- TaPdCuIn [F-43m]: DFT-PBEsol near-Fermi-level density of states (DOS, window half-width ≈ 0.2 eV) 0.491 states/eV per atom, average Fermi velocity 4.397 10⁵ m/s, polycrystalline shear modulus in the Voigt-Reuss-Hill approximation 38.93 GPa, modulus of elasticity (Hill average) 108.8 GPa, elastic stiffness coefficient c11 190.0 GPa, elastic stiffness coefficient c12 170.8 GPa
- K2SiAsP [Ima2], -2.4% uniaxial strain along [001], other dimensions held: DFT-HSE06 ⟨d_NN⟩ 2.722 Å, smallest first-neighbour distance of arsenic 2.368 Å, d_max from As to its first coordination shell 2.368 Å
- orthorhombic Mg₂C₃ [Pnnm, no. 58]: DFT-PBEsol compression modulus 94 GPa; vs observed: Mg2C3 (β, monoclinic, C2/m): bulk modulus 103 GPa
- rhombohedral ScNi₂TaO₆ [R3, no. 146]: PBEsol+U largest local magnetic moment (spin contribution) 1.771 μB
- trigonal Ti₃NO₂ [P3̄m1, no. 164]: HISS near-Fermi-level density of states (DOS, window half-width ≈ 0.2 eV) 0.294 states/eV per atom
- YFeC2 [Amm2]: SevenNet-0 (machine-learned potential) frequency of the lowest Γ-point optical mode (negative values denote imaginary frequencies) 163.8 cm^-1
- monoclinic RbK₂Ag₃C₆ [C2/m, no. 12]: G0W0+BSE electron–hole binding energy of the lowest direct excitonic state 1.002 eV, index of refraction at 589 nm (excitons included) 1.883
- monoclinic Ag₄Sn [C2/m, no. 12], ε_biax = +1.2% in the (100) plane: DFT-r2SCAN (remark: doubtful) near-Fermi-level density of states (DOS, window half-width ≈ 0.2 eV) 0.244 states/eV per atom
- orthorhombic B₆NP₅ [Pmm2, no. 25]: GFN1-xTB (tight binding) hole conductivity effective mass (directional harmonic mean) 0.279 m₀, polycrystalline shear modulus in the Voigt-Reuss-Hill approximation 108.7 GPa, modulus of elasticity (Hill average) 272.1 GPa, Poisson's ratio ν_H in the Hill approximation 0.252, theoretical Vickers hardness (H_v, empirical model) 16.41 GPa
- monoclinic Ge₆Se₅Te [C2/m, no. 12]: BEEF-vdW volume per atom 25.0 Å³/atom
- triclinic Cd₂Pb₄Se₃S₃ [P1, no. 1]: PET-OMAD-S (machine-learned potential) polycrystalline shear modulus in the Voigt-Reuss-Hill approximation 20.90 GPa, modulus of elasticity (Hill average) 54.86 GPa, Poisson's ratio ν_H in the Hill approximation 0.312, longitudinal wave speed c_L in a polycrystal 3.170 km/s, polycrystalline shear wave velocity 1.656 km/s, elastic-constant Debye temperature T_D 188.2 K
- trigonal Hf₃O [P3̄1c, no. 163]: DFT-r2SCAN crystallographic density D_x 13.49 g/cm3, ⟨d_NN⟩ 2.272 Å, a-axis length 5.556 Å, lattice parameter c 10.16 Å, mean bond length between the Hf site and its 2 nearest neighbours 2.273 Å